First-principles data

According to r2SCAN+rVV10 on rescaled rev-vdW-DF2 geometries, a single Ta-for-Ir substitution 0.8 Å under the terminating Si plane of IrSi(011) (b < a < c setting) (remark: the same calculation in rev-vdW-DF2 missed its lab check on pure metals) has a substitution energy (Ta taken from solid Ta, Ir returned to solid Ir) of 1.04 eV and a segregation energy (from the like site 3.5 Å deep, negative if this site is favored) of 0.26 eV.
At the rev-vdW-DF2 level, N in place of one Rh atom 2.2 Å below the Rh(111) surface (N relaxes off the site) (remark: this method missed its lab check on pure metals) shows a substitution energy (N taken from gaseous NH3 minus 3/2 H2, Rh returned to solid Rh) of 3.00 eV and a segregation energy (from the like site 4.3 Å deep, negative if this site is favored) of -0.72 eV.